First-principles data

a shorted capacitor of tetragonal (P4mm) BaTiO3 (001) between Pt(001) electrodes, 17 cation planes thick, ending in TiO2, fcc Pt strained to fit the film, abrupt single-domain model, with Nb in place of all the outermost cations at its top interface, polarized toward the top interface, reached by spontaneous reversal from the opposite polarity, planes counted from the interface that the polarization points away from | r²SCAN+rVV10 (remark: not checked against measurements) | mean cation Bader charge in cation plane 13: 2.28 e | mean cation Bader charge in cation plane 14: 1.56 e | mean cation Bader charge in cation plane 15: 2.28 e | mean cation Bader charge in cation plane 16: 1.58 e | mean cation Bader charge in cation plane 17: 2.57 e
a shorted capacitor of tetragonal (P4mm) BaTiO3 (001) on SrO-ended SrRuO3(001) and under Pd(001), 17 cation planes thick, ending in TiO2, cubic perovskite SrRuO3 and fcc Pd strained to fit the film, abrupt single-domain model, polarized away from the top interface, reached by spontaneous reversal from the opposite polarity, planes counted from the interface that the polarization points away from | r²SCAN+rVV10 (remark: not checked against measurements) | mean cation Bader charge in cation plane 13: 2.29 e | mean cation Bader charge in cation plane 14: 1.56 e | mean cation Bader charge in cation plane 15: 2.29 e | mean cation Bader charge in cation plane 16: 1.56 e | mean cation Bader charge in cation plane 17: 2.28 e
a shorted capacitor of tetragonal (P4mm) PbZr0.5Ti0.5O3 (001) between V(001) electrodes, 16 cation planes thick, ending in (Zr,Ti)O2 below and PbO above, ordered alloy, bcc V strained to fit the film, single domain, polarized away from the top interface, planes counted from the interface that the polarization points away from | r²SCAN+rVV10 (remark: not checked against measurements; the electrode is strained by up to 5.3%; an interface reacted) | mean cation Bader charge in cation plane 13: 1.40 e | mean cation Bader charge in cation plane 14: 2.46 e | mean cation Bader charge in cation plane 15: 1.39 e | mean cation Bader charge in cation plane 16: 1.87 e
RhAl(001)/PbZr0.5Ti0.5O3(001)/RhAl(001) capacitor (P4mm film, Rh-terminated electrodes) under short-circuit boundary conditions, 17 cation planes thick, ending in (Zr,Ti)O2, ordered alloy, CsCl-type RhAl strained to fit the film, abrupt single-domain model, planes counted from the interface that the polarization points away from | r²SCAN+rVV10 (remark: not checked against measurements; the electrode is strained by up to 5.2%) | mean cation Bader charge in cation plane 13: 2.46 e | mean cation Bader charge in cation plane 14: 1.40 e | mean cation Bader charge in cation plane 15: 2.46 e | mean cation Bader charge in cation plane 16: 1.40 e | mean cation Bader charge in cation plane 17: 2.18 e